Calculated properties

Q: What does r²SCAN+rVV10 give for formerly bare GaN(101̄0) after exchanging 1.0 N per nm² for F at 3 F per N (simulation cell with a 0.99 nm² cross-section parallel to the surface) (remark: from a provisional projection)?
A: The baseline mean ICOHP per surviving Ga–N back bond, prior to modification, surface Ga that goes on to bond 1 added F is -5.96 eV and the ⟨ICOHP⟩ of intact Ga–N backbonds, after modification, surface Ga with 1 added F is -5.75 eV.

Task: estimate the r²SCAN+rVV10 result for a rearranged form of bare β-Si3N4(0001), after replacing 0.7 N per nm² by 3 Br each (1.50 nm² cell) (remark: a rebuilt layer, which a real surface needn't reach; from a provisional projection).
Answer: baseline mean ICOHP per surviving Si–N back bond, prior to modification, surface Si that goes on to bond 1 added Br -7.76 eV and ⟨ICOHP⟩ of intact Si–N backbonds, after modification, surface Si with 1 added Br -7.76 eV